Calculated properties

crystal & method & mean Bader basin volume V_Bader of Ni [Å^3] & mean Bader basin volume V_Bader of P [Å^3] & mean Bader basin volume V_Bader of O [Å^3] \\
\hline
α-nickel(II) pyrophosphate & r2SCAN+U & 9.7 & 2.7 & 13.4 \\